According to rVV10, S1 Sb1 Se1 Sn1 Y4 (space group P2/m, #10) has a density of electronic states g(E) within roughly 0.4 eV on either side of the Fermi level of 0.323 states/eV per atom. At the TASK level, In on the Sc site (InSc) in Ag1 Sc1 Se2 (space group P-3m1, #164) (1 out of 9) shows a calculated largest eigenvalue gap in the neighborhood of the Fermi level of 1.054 eV and a calculated HOMO-LUMO energy gap ΔEHL of 1.054 eV. At the MACE-MPA-0 (machine-learned potential) level, Co substituting for Ni in TiTaNiAu (space group P4mm) (1 in 8) shows a ΔE_sub of 0.3 eV. At the DFT-PBEsol level, Bi substituting for Se in MgSe (space group P42/mnm) (1 in 16) (remark: doubtful) shows a calculated largest eigenvalue gap in the neighborhood of the Fermi level of 1.007 eV. Measurements on undoped MgSe (zincblende, F-43m) find a band gap of 4.0 eV. According to LAK, Ti on the Zr site (Ti_Zr) in Nb1 V4 Zr1 (space group F-43m, #216) (1 out of 4) (remark: doubtful: it includes the strain energy of another functional's geometry) has a ΔE_sub of -0.1 eV. According to hybrid DFT (HSE06), a neutral O vacancy (site 2 of 8) in Mg3In2SnO8 (space group Cm) (28-atom cell, from the pure elements) has an E_f of 4.5 eV. According to hybrid DFT (HSE06), Cu1 Rb2 S4 V1(010) surface (space group Fddd, #70) (film thickness 9.9 Å) has an average nearest-neighbor distance of 2.433 angstrom, an extent of the slab's atomic coordinates along the surface normal of 9.057 angstrom and a shortest interatomic distance of 2.128 angstrom. According to WC, Be1 Cd4 S5 (space group I-4, #82) (remark: doubtful: it includes the strain energy of another functional's geometry) has a formation energy from the elements of -0.7 eV/atom. At the DFT (r2SCAN) level, Rb substituting for K (next to 4 K, 3 Mg and 4 Sn) in Sn2CdMgK4 (space group P-6m2) (1-in-16 replacement) shows an a of 5.261 angstrom, a c of 12.18 angstrom, a mean dopant-site bond length (CN = 11) of 3.779 angstrom and a per-atom volume change ΔV/V0 of 0.855 %. According to r2SCAN+D3(BJ)-ATM, hafnium germanate(100) surface (space group P4/nbm, #125) (film thickness 10.2 Å) has an EA of 3.6 eV. At the optB88-vdW level, Ag1 Sr2 Zn1(010) surface (space group Amm2, #38) (film thickness 9.1 Å) (remark: doubtful: it includes the strain energy of another functional's geometry) shows a surface energy γ of 0.9 J/m^2. According to r2SCAN+rVV10, Co on the Cu site (CoCu) (next to 4 Cu, 2 Ge and 6 Zn) in Cu6 Ge1 Zn5 (space group P2/m, #10) (1 out of 12) (remark: doubtful: the cells may differ in a second way, such as a distortion that only some of them made, so their differences needn't come from the stated change) has a density of electronic states g(E) within roughly 0.4 eV on either side of the Fermi level of 0.268 states/eV per atom. According to hybrid DFT (HSE06), Ca1 Hg1 O2(11-20) surface (space group R-3m, #166) (film thickness 7.1 Å) has a surface energy γ of 0.5 J/m^2. At the MACE-MPA-0+D3(BJ) (machine-learned potential) level, a neutral vacant Mg site (VMg) (site 4 of 4) in Cd1 Mg4 Te5 (space group Cm, #8) (30-atom supercell, elemental reference states) shows an E_f of 2.9 eV. According to optPBE-vdW, Ag1 In1 Mg14 (space group P4/mmm, #123) has a density of electronic states g(E) within roughly 0.4 eV on either side of the Fermi level of 0.422 states/eV per atom. According to DFT (r2SCAN), In1 La1 Mg1 Sr1(110) surface (space group F-43m, #216) (film thickness 8.4 Å) has a density of electronic states g(E) within roughly 0.2 eV on either side of the Fermi level of 0.784 states/eV per atom. At the PET-OMAD-S (machine-learned potential) level, Ga substituting for Nb in Nb3In (space group Pm-3n) (1 in 24) shows a ΔE_sub of -0.3 eV. At the DFT-PBEsol level, Co1 V5 (space group Cmmm, #65) shows a density of electronic states g(E) within roughly 0.2 eV on either side of the Fermi level of 0.944 states/eV per atom, a modulus of rigidity (Hill average) of 66.67 GPa, a Hill Young's modulus EH of 181.4 GPa, a ν (Hill average) of 0.360, a longitudinal wave velocity of the polycrystalline aggregate of 6.575 km s⁻¹ and a shear sound speed (polycrystalline) of 3.075 km s⁻¹. At the rVV10 level, a 2D slab of Hf1 S2 Se2 Zr1 (space group P21/m, #11) (2 monolayers) shows an EA of 5.3 eV. At the HSE12s level, Pb4 Se4 Sn1 Te1(010) surface (space group Cm, #8) (film thickness 6.5 Å) shows an EA of 3.9 eV. At the rVV10 level, F1 Mn1 S5 (space group P1, #1) (remark: doubtful: a label or description may not fit the structure that was computed) shows an a of 4.251 angstrom, a unit-cell edge length b of 4.694 angstrom, a c of 7.807 angstrom, a mass density of 2.751 g/cm³ and an average nearest-neighbor distance of 2.052 angstrom. According to DFT-PBEsol, a neutral interstitial H atom (H_i) in Au1 Cu7 Sn8 (space group P2/m, #10) (32 atoms per supercell) has a density of electronic states g(E) within roughly 0.4 eV on either side of the Fermi level of 0.326 states/eV per atom. According to hybrid DFT (HSE06), Ba1 Ge2 Ni1 Ru1(100) surface (space group I-4m2, #119) (film thickness 6.1 Å) (remark: doubtful: it includes the strain energy of another functional's geometry) has a surface energy γ of 1.2 J/m^2. According to DFT-PBEsol, Ag1 Au1 Ti4 (space group P4/mmm, #123) has a density of electronic states g(E) within roughly 0.4 eV on either side of the Fermi level of 0.767 states/eV per atom.